DFT results

Calculations on RuZr2 (space group No. 164) with r²SCAN yield an atomic volume of 18.8 Å³ per atom. With r²SCAN, we obtain for CoIn2NiSb2 (space group No. 160) (biaxial ε∥ = -1%, (10-10) plane) a lattice constant c of 21.20 Å, a calculated density of 8.418 g/cc, an average nearest-neighbor distance ⟨dNN⟩ of 2.640 Å, a minimum distance from Co to its nearest neighbors of 2.619 Å, a maximum first-shell Co–neighbour separation r_max of 2.685 Å and a lattice strain Δd/d0 of the (10-10) planes of 0.972 %. Calculations on In3Rh2 (space group No. 164) with GGA-PBEsol yield a density of states within about 0.2 eV of the Fermi energy of 0.643 states/eV per atom, a VRH shear modulus G of 48.23 GPa, a Young's modulus (Voigt–Reuss–Hill average) of 129.0 GPa, an elastic stiffness constant C11 of 197.4 GPa, an elastic stiffness constant C12 of 101.1 GPa and an elastic stiffness constant C13 of 86.29 GPa. Calculations on ordered GaAs0.5Sb0.5 (space group No. 156) with GGA-PBEsol yield an atomic volume of 25.6 Å³ per atom. Calculations on NSY2 (space group No. 194) (with the lattice vectors of Sc2NS) with r²SCAN yield an average nearest-neighbor distance ⟨dNN⟩ of 2.367 Å and an Y-site bond length averaged over the 3 nearest neighbours of 2.294 Å. With rev-vdW-DF2, we obtain for AgAu2Zn4 (space group No. 166) (with the lattice vectors of Au2CuZn4) a density of states within about 0.2 eV of the Fermi energy of 0.261 states/eV per atom. With vdW-DF2, we obtain for FeRuRh10 (space group C2/m) (remark: not the ground state) a formation energy from the elements of -0.01 eV atom⁻¹. With PET-OMAD-S (machine-learned potential), we obtain for MoPd5 (space group No. 189) a bulk modulus K of 224 GPa.